{"formula": "a-SiO2 with OH coverage of 4.1 nm⁻²", "case": "surface O atom (bonded to Si, and to Ta of the adsorbate; 0.4 Å below the adsorbate-free surface's top heavy atom) beside reacted Ta(NMe2)5 (turned into C10H31N5Ta (with H from the slab, on O)), surface coverage 0.69 nm⁻²", "xc": "r2SCAN on r2SCAN+rVV10 geometries", "remark": "one small patch, and a learned potential made the glass; the surface is metastable, as it has a lower form; other products may be lower", "net Bader charge of the oxygen atom in the ground state [e]": -1.48, "Bader charge on O in the core-hole state, including the charge of the hole [e]": -0.85}
{"formula": "a-Al2O3 with OH coverage of 7.2 nm⁻²", "case": "surface O atom (bonded to H and 2 Al; donating an H bond to I; 2.4 Å below the adsorbate-free surface's top heavy atom) beside reacted HI (split into I (with no bond to the surface) and H (on O)), surface coverage 0.90 nm⁻²", "xc": "r2SCAN on r2SCAN+rVV10 geometries", "remark": "one small patch, and a learned potential made the glass; the surface is metastable, as it has a lower form; other products may be lower", "net Bader charge of the oxygen atom in the ground state [e]": -1.59, "Bader charge on O in the core-hole state, including the charge of the hole [e]": -0.96}
{"formula": "bare monoclinic HfO2(-111)", "case": "surface O atom (bonded to 2 Hf, and to C of the adsorbate; level with the adsorbate-free surface's top heavy atom) beside intact adsorbed CO2, coverage 0.76 per nm²", "xc": "r2SCAN on r2SCAN+rVV10 geometries", "net Bader charge of the oxygen atom in the ground state [e]": -1.26, "Bader charge on O in the core-hole state, including the charge of the hole [e]": -0.74}